Simulation summary

LuAsO4 (P4/nbm)
functional: ωB97X
calculated band gap Eg: 10.52 eV

Br1 Cl3 Na4 (Amm2), at the lattice parameters of Ag4BrCl3
functional: PBEsol+D3(BJ)+SOC
calculated band gap Eg: 4.51 eV